monoclinic VO$_{2}$ in P2$_{1}$/c, No. 14 | r2SCAN+U | mass per unit volume: 4.64 g cm⁻³ [measured: density 4.65 g/cm³ (monoclinic, X-ray density)]
Sr$_{3}$WN$_{4}$ in C2/c, No. 15 | r2SCAN+rVV10 | mass per unit volume: 5.57 g cm⁻³ | decomposition energy ΔE$_{d}$ (compound minus competing phases): -78 meV atom⁻¹ | E$_{coh}$: 5.39 eV/atom